* anatase TiO2 with 3 Sc_Ti + 1 Sc_i per 16 f.u., most stable arrangement identified, P1 cell fully relaxed at 0 GPa: PBEsol (remark: not checked against measurements) lowest zone-center optical phonon frequency of the 49-atom cell without LO-TO splitting 60 cm⁻¹, highest zone-centre optical phonon frequency in the 49-atom cell without LO-TO splitting 838 cm⁻¹
* missing oxygen atom in amorphous In-Ga oxide with an In-to-Ga atomic ratio of 1:1, 180-atom cell, configuration 5: HSE06 (remark: a learned potential made the glass; not checked against measurements; the RPA puts such levels lower in energy) depth of the thermodynamic transition level ε(+2/0) below the CBM, using the most stable site for each charge -0.22 eV
* silicon (110) passivated with hydrogen except at the sites involved, reaction SiH2CH3* + H* → SiH2* + CH4(g) (elimination from an adsorbed fragment; the group's CH3 leaves with the other site's H) at two bonded surface atoms (Ge-SiH2CH3 and Ge-H), simulation box cross-sectional area: 1.25 nm2: RPBE//r2SCAN+rVV10 (remark: not checked against measurements) activation barrier (from the start of the path) 2.44 eV
* Re (rhenium) in No. 194, Ni diffusion via vacancies, substitutional on the Re site, paired with V_Re: PBEsol on r2SCAN geometries (remark: not checked against measurements) E_m in the (001) plane 1.95 eV, upper-bound activation energy for migration in three dimensions 2.01 eV, E_saddle,max (solute hops) − E_min (solute–vacancy pair) 1.95 eV, impurity–vacancy binding energy (positive if attractive) 0.10 eV
* TaCl5 adsorbed on OH-terminated amorphous Al2O3 (7.2 OH nm⁻²), intact molecule, surface coverage 0.90 nm^-2: RPBE-D3//r2SCAN+rVV10 (remark: not checked against measurements; one small patch, and a learned potential made the glass; the surface is metastable, as it has a lower form; a bond of the surface opens) binding energy to the surface (negative if bound) -1.77 eV
* perovskite CaTiO3 with 2 Nb substituting for Ti and 1 Ca vacancy per 8 formula units, lowest-energy config. found, stress = 0, SG P1, pseudocubic a ≤ b ≤ c: LDA (remark: the same calculation in r2SCAN+rVV10 missed its lab check; the cell is polar, so this may be a frozen ferroelectric's response) soft-mode wavenumber along a 131 cm⁻¹, b-axis soft-mode frequency 87 cm⁻¹, soft-mode frequency along the c axis 95 cm⁻¹, fraction of the a-axis ionic permittivity due to the soft mode 0.16, soft-mode fraction of the ionic dielectric constant along b 0.27, soft-mode share of the c-axis lattice permittivity 0.09
* AlCl3 adsorbed on α-cristobalite SiO2(101) with 2.4 × 10¹⁴ OSiMe3 and 2.4 × 10¹⁴ OH per cm², intact molecule, surface coverage 0.61 nm^-2: rev-vdW-DF2//r2SCAN+rVV10 (remark: not checked against measurements; distant slab atoms move, so it may depend on the cell's size; one of several forms of this termination; counts from the monomer, though the vapour can be largely dimers) binding energy to the surface (negative if bound) -1.35 eV
* Al_i in amorphous Al3O3N, q = +1, cell-to-cell mean: r2SCAN+rVV10 on r2SCAN geometries (remark: not checked against measurements; a learned potential made the glass; charge or spin leaves the guest in some cells; a lower path may be missing) migration energy barrier to a distance of 10 Å, referenced to the lowest site 3.03 eV
* the gas-phase ion-pair formation e⁻ + CuCl(NH2) → Cu(NH2)⁺ + Cl⁻ + e⁻: B2GP-PLYP-D3(BJ)//ωB97X-D3(BJ) (remark: not checked against measurements; the double hybrid and the other functionals disagree) reaction threshold energy from thermochemistry at 0 K 7.05 eV
* bare Si(100) p(2×2) surface with tilted dimers, surface Si atom (bonded to 3 Si, and to Mo of the adsorbate; 0.3 Å below the adsorbate-free surface's top heavy atom) beside reacted MoOCl4 (split into Cl2MoO (on Si) and 2 × Cl (on Si)), θ = 0.85 nm⁻²: r2SCAN on r2SCAN+rVV10 geometries (remark: other products may be lower) net Bader charge of the silicon atom in the ground state 0.17 e, Bader charge on Si in the core-hole state, including the charge of the hole -1.02 e
* interstitial H near the interfaces of SiO2 on 4H-SiC(0001) and (000-1), 4.6 Å into the 4H-SiC from interface 1, the Si face, (0001), of 4H-SiC against SiO2, bonded to 1 C + 1 Si at charge +1, bonded to 3 Si at charge -1: HISS (remark: one site in one model; shallow levels aren't counted; its depth differs with its charge) trap charge state in equilibrium with E_F at E_v of 4H-SiC 1 e, equilibrium defect charge with E_F aligned to the bottom of the conduction band of 4H-SiC -1 e
* amorphous HfO2 surface bearing 6.7 OH groups per nm², reaction MoO2Br2 → MoO2Br* + Br*, 1.19 nm² supercell, gas pressure 10 Pa: transition-state theory on HSE06-D3(BJ)//r2SCAN+rVV10 (remark: r2SCAN+rVV10 missed its lab check on sticking probabilities; a lower path may exist; one patch of a glass that a learned potential made; other bonds change too; the product can fall back, so it assumes a further step that takes 1 s; the saddle may be that of another motion; with estimated vibrations) log10 of the net rate per site in s⁻¹ at 150 °C, for this reaction in the absence of competing ones 0.1, log10 of the net rate per site in s⁻¹ at 250 °C, for this reaction in the absence of competing ones 0.2, log10 of the net rate per site in s⁻¹ at 350 °C, for this reaction in the absence of competing ones 0.2, log10 of the net rate per site in s⁻¹ at 450 °C, for this reaction in the absence of competing ones -0.5
* monoclinic (P21/c) Hf0.5Zr0.5O2 with Sn on 6.25% of the cation sites, stress-free, one quasi-random Hf15Zr15Sn2O64 cell: r2SCAN+rVV10 effective coordination number (ECN) of Sn 6.5, mean Sn bond length 2.113 angstrom, effective coordination number (ECN) of Hf 6.7, mean Hf bond length 2.128 angstrom, effective coordination number (ECN) of Zr 6.7, mean Zr bond length 2.140 angstrom
* strontium-doped Hf0.75Zr0.25O2 in the polar Pca2_1 phase, Sr on 6.25% of cation sites with compensating V_O on 3.12% of O sites, zero external stress, one Hf23Zr7Sr2O62 SQS supercell, one domain, index 1 for the long axis and 3 for the polar axis, pointing along P relative to fluorite: PBEsol (remark: not checked against measurements) C11 346 GPa, C22 342 GPa, C33 345 GPa, C23 115 GPa, C13 112 GPa, C12 137 GPa
* hexagonal gallium nitride, Ga vacancy defect (v_Ga), charge -2, spin 1/2, about Cs symmetry, nucleus: Ga with 4 N at 1.92 to 1.96 Å, 1.92 Å from the atom with the most spin, mean of 2 alike: r2SCAN on HSE06 geometries (remark: the isotropic part lacks core polarization; in a test radical the isotropic part was over 25% off the all-electron value) isotropic hyperfine parameter a(⁶⁹Ga) -102 MHz, axial hyperfine coupling constant b of ⁶⁹Ga (with A∥ = a + 2b) 1.12 MHz
* bcc molybdenum (110) junction with a 7-atomic-plane Ta-terminated rock-salt TaN(111) liner, lowest layer named first, shared in-plane supercell holding 6:5:6 surface cells, peak strain 0.9%, angle between close-packed rows across the lower interface 19°, across the upper 19°: r2SCAN (remark: this method missed its lab check; an idealized interface) W_a of the upper Mo/TaN interface 5.21 J m⁻²
* amorphous mixed oxide of indium, gallium and zinc in the atomic proportions 5:1:6, Zn atom (bonded to 4 O at 1.94 to 2.02 Å) (the lower in coupling of 2 such), quenched sample no. 2, free of defects: LAK on r2SCAN geometries (remark: such values missed their lab check; a learned potential made the glass) ⁶⁷Zn quadrupolar coupling constant C_Q -19.7 MHz
* interstitial H2 molecule in 3:1:1 amorphous In-Ga-Zn oxide (ratio In:Ga:Zn): DD-PBE0 (remark: a learned potential made the glass; not checked against measurements) std. dev. among sites neighboring voids of the lowest single-hop activation barrier from H2 to one metal-coordinated H plus a hydroxyl (charge 0) 0.20 eV, standard deviation across sites adjoining voids of the lowest barrier height ΔE‡ for one-step relocation of H2 (net charge 0) 0.56 eV
* layered hexagonal Al0.67Sc0.33N doped with 4.17 cat% Lu, held flat, σ = 0, single SQS configuration, Al30Sc16Lu2N48: PBEsol (remark: not checked against measurements) a 3.456 angstrom, cell length c 4.307 angstrom
* (111) superlattice composed of the perovskites SrTiO3 and LaAlO3, 2 and 2 cation planes in turn, stress-free, space group R3, pseudocubic axes a ≤ b ≤ c, single domain at 0 K and fixed strain: r2SCAN+rVV10 with PBEsol's Born charges and ε∞ (remark: this method missed its lab check; functionals give different space groups; the cell is polar, so this may be a frozen ferroelectric's response; omits the quantum motion that keeps real SrTiO3 non-polar) mean zero-frequency dielectric permittivity ε(0) 41.6, total (electronic + ionic) out-of-plane dielectric constant 41.9, static κ along the a axis 41.4, static dielectric constant along b 41.6, c-axis static dielectric constant 41.7
* low-density amorphous InGaZnO4 (5.53 g/cm³) with an O vacancy, averaged over 5 sites whose O site has 2 In and 1 Ga neighbours: HSE06 (remark: a learned potential made the glass; not checked against measurements; the RPA puts such levels lower in energy; some of its traps are shallow in r2SCAN, and may ionise in a larger cell) (2+/0) defect level below the bottom of the conduction band 0.18 eV, thermodynamic transition level ε(+2/0) measured downwards from the CBM, after any downhill hop in each charge state 0.12 eV, +2/0 transition level below the conduction band, with both charges kept at one site 0.32 eV
* OSG (SiCOH) with one methyl group per Si atom (modeled as Si22C22O33H66), one Ar atom, at rest in the lowest-energy site of one cell, centered 2.66 Å from the nearest atom of the pristine glass, shortest contact Ar–H 2.77 Å: r2SCAN+rVV10 (remark: the glass is a bond-switching model) q_Bader(Ar) -0.01 e, displacement of the most displaced atom of the amorphous host 0.24 angstrom, strain energy stored in the glass 0.01 eV
* Nb(CH3O)5/SiH3Cl thermal ALD of NbSi2 (Nb(CH3O)5 dosed first) on Si-terminated NbSi2(10-12), doses: 10 Pa for 2 s then 100 Pa for 10 s, with 5 s purges: a mean-field microkinetic model on optB88-vdW//rev-vdW-DF2 (worse than guessing on published processes) (remark: this model missed its lab check; growth from the precursor alone may be false; the model has no sink for the precursor's carbon, so any that stays limits growth; some by-products' volatility is assumed; saturation is unsure, as dense layers rebuild the surface; no growth of NbSi2, with solid SiC favoured; that may be false, as this functional puts deposition too far uphill; not yet steady) net areal density of Nb atoms added per cycle at 100 °C 0.00 atoms/nm², net areal density of Si atoms added per cycle at 100 °C 0.0052 atoms/nm², net areal density of Nb atoms added per cycle at 400 °C 0.097 atoms/nm², net areal density of Si atoms added per cycle at 400 °C 0.19 atoms/nm²
* solid palladium 2,4-pentanedionate (Pd(C5H7O2)2), P21/c phase, molecular solid, 2 formula units in each primitive cell: r2SCAN-D4//rev-vdW-DF2 (remark: the same calculation in rev-vdW-DF2 missed its lab check on differences between like compounds; melting and decomposition are ignored; this method overstates metal-organics' vapor pressures, on average over tenfold) log10(p_vap/Pa) at 25 °C -3.7, log10(p_vap/Pa) at 100 °C 0.5, log10(p_vap/Pa) at 150 °C 2.5, log10(p_vap/Pa) at 200 °C 4.0, sublimation temperature at 1 Torr vapor pressure 414 K
* Al(CH3)3Cl(a) + RuCl3(a) → Al(CH3)2Cl(a) + Ru(CH3)Cl3(a) on a Ru(0001) surface: harmonic transition-state theory on optB88-vdW//rev-vdW-DF2 (remark: the same calculation in rev-vdW-DF2 missed its lab check on barriers; the barrier may be far too high, as the path may not begin at the reactant's lowest pose; the path may not begin at the reactant's pose; only an estimate, as no saddle converged) log10 of the reverse rate constant in s⁻¹ at 300 °C, per site at unit coverages 3.9
* Br⁻ formation from gaseous WOBr2 by electron-induced ion-pair dissociation, leaving WOBr⁺: CCSD(T)//ωB97X-D3(BJ) (remark: not checked against measurements; some of this molecule's thresholds have a large triples correction; a ground state's spin is unsure) reaction threshold energy from thermochemistry at 0 K 9.11 eV
* rutile TiO2, (111) film strained 50% of the way to the lattice of WO2, space group C2/c, the ideal rutile cell's axes a ≤ b: PBEsol on r2SCAN+rVV10 geometries (remark: not checked against measurements) mean Born dynamical charge of titanium in the a direction 5.76 e, average Z*_bb(Ti) 5.76 e, mean cc component of the Born effective charge tensor of Ti 7.46 e, mean Born dynamical charge of oxygen in the a direction -2.88 e, average Z*_bb(O) -2.88 e, mean cc component of the Born effective charge tensor of O -3.73 e
* splitting of C2H4* into 2 CH2* on the PtSi(011) slab terminated by Si atoms (axes ordered b < a < c): optB88-vdW//rev-vdW-DF2 (remark: not checked against measurements) reaction energy at infinite separation of the adsorbed species 1.36 eV
* elementary step CH2CHCH2* + O* → CH2CHCH* + OH* on Ir(211): r2SCAN+rVV10//rev-vdW-DF2 (remark: the same calculation in rev-vdW-DF2 missed its lab check) energy barrier measured from the isolated adsorbed reactants 1.88 eV
* a 6-atom Mo cluster on bare AlN(10-10), lowest form found, unreacted with the surface: r2SCAN+rVV10 (remark: this method missed its lab check; a larger cell may hold a lower, longer shape; the flat form isn't level) energy released per atom when isolated adatoms aggregate into the cluster (positive if exothermic) 1.87 eV, E_detach (one atom to an isolated adatom) 2.58 eV, E/atom above the bulk metal 1.93 eV, binding energy per atom relative to free atoms (positive = bound) 4.06 eV, ΔE of fission into supported clusters of size 4 and 2 2.77 eV, ΔE of fission into supported clusters of size 3 and 3 3.09 eV
* amorphous mixed oxide of indium, gallium and zinc in the atomic proportions 10:1:1, In atom (bonded to 5 O; to 6 O without the defect; 2.45 Å from the defect) at an O vacancy (charge +2; the missing O was bonded to 3 In and 1 Zn; nearest metals In at 2.5 Å, In at 2.5 Å, In at 2.6 Å, Zn at 2.7 Å and In at 3.3 Å): r2SCAN (remark: such values missed their lab check, which had only other elements; a learned potential made the glass) ¹¹⁵In quadrupolar coupling constant C_Q 280 MHz, η_Q 0.27
* clean Mo(100) surface after uptake of 5.1 S atoms/nm², removal of one surface atom as Mo(g), periodic surface cell, 0.79 nm² in area: r2SCAN+rVV10 (remark: not checked against measurements; an upper bound; r2SCAN+rVV10's magnetism here may be an artefact) ΔE_removal at the most favorable site found, with any ligands drawn from the surface 6.59 eV